Simulation summary

Er₂CoGe₂ (C2/m, No. 12); r2SCAN meta-GGA; Bader volume averaged over Er sites 16.3 Å3; Bader volume averaged over Co sites 16.6 Å3; Bader volume averaged over Ge sites 23.0 Å3
C₁₈H₁₆N₂S₂ (P1̄, No. 2); r2SCAN+rVV10; Bader volume averaged over C sites 9.7 Å3; Bader volume averaged over H sites 6.2 Å3; Bader volume averaged over N sites 14.7 Å3; Bader volume averaged over S sites 25.4 Å3
BaIrZn2 (Cmcm); r2SCAN meta-GGA; Bader volume averaged over Ba sites 28.5 Å3; Bader volume averaged over Ir sites 26.6 Å3; Bader volume averaged over Zn sites 18.5 Å3
AcSnF₇ (P2₁, No. 4); r2SCAN meta-GGA; Bader volume averaged over Ac sites 21.4 Å3; Bader volume averaged over Sn sites 9.2 Å3; Bader volume averaged over F sites 16.7 Å3
SrCaRh (Cmce); r2SCAN meta-GGA; Bader volume averaged over Sr sites 25.2 Å3; Bader volume averaged over Ca sites 19.2 Å3; Bader volume averaged over Rh sites 47.2 Å3
Cs₂U₃PuO₁₂ (R3̄m, No. 166); r2SCAN+U; Bader volume averaged over Cs sites 42.2 Å3; Bader volume averaged over U sites 14.3 Å3; Bader volume averaged over Pu sites 16.3 Å3; Bader volume averaged over O sites 17.3 Å3
Ba₃Ir₂Ga₄ (C2/m, No. 12); r2SCAN meta-GGA; Bader volume averaged over Ba sites 28.0 Å3; Bader volume averaged over Ir sites 27.5 Å3; Bader volume averaged over Ga sites 24.2 Å3
La₃NiBi (Pnma, No. 62); r2SCAN+rVV10; Bader volume averaged over La sites 26.7 Å3; Bader volume averaged over Ni sites 28.2 Å3; Bader volume averaged over Bi sites 44.1 Å3
YRuCuGe₂ (I4̄m2, No. 119); r2SCAN meta-GGA; Bader volume averaged over Y sites 15.6 Å3; Bader volume averaged over Ru sites 19.4 Å3; Bader volume averaged over Cu sites 13.6 Å3; Bader volume averaged over Ge sites 18.5 Å3
Ca₄P₆O₁₉ (P1̄, No. 2); r2SCAN meta-GGA; Bader volume averaged over Ca sites 12.1 Å3; Bader volume averaged over P sites 2.8 Å3; Bader volume averaged over O sites 16.0 Å3
KCuP₂Se₅ (P2₁/c, No. 14); r2SCAN+rVV10; Bader volume averaged over K sites 21.7 Å3; Bader volume averaged over Cu sites 14.9 Å3; Bader volume averaged over P sites 15.3 Å3; Bader volume averaged over Se sites 32.3 Å3
TaNbRhCu (Pmmm, No. 47); r2SCAN meta-GGA; Bader volume averaged over Ta sites 14.7 Å3; Bader volume averaged over Nb sites 14.2 Å3; Bader volume averaged over Rh sites 18.3 Å3; Bader volume averaged over Cu sites 13.4 Å3
Ca8As3PI4 (R-3m); r2SCAN+rVV10; Bader volume averaged over Ca sites 14.9 Å3; Bader volume averaged over As sites 42.6 Å3; Bader volume averaged over P sites 40.7 Å3; Bader volume averaged over I sites 48.5 Å3
Hg₂ZnF₈ (P1̄, No. 2); r2SCAN+rVV10; Bader volume averaged over Hg sites 15.4 Å3; Bader volume averaged over Zn sites 8.2 Å3; Bader volume averaged over F sites 13.2 Å3
BaMg₄Au₂ (P4₂/mnm, No. 136); r2SCAN meta-GGA; Bader volume averaged over Ba sites 27.7 Å3; Bader volume averaged over Mg sites 10.5 Å3; Bader volume averaged over Au sites 48.8 Å3
NiRh3Zn6 (P21/m); r2SCAN meta-GGA; Bader volume averaged over Ni sites 12.6 Å3; Bader volume averaged over Rh sites 16.5 Å3; Bader volume averaged over Zn sites 11.4 Å3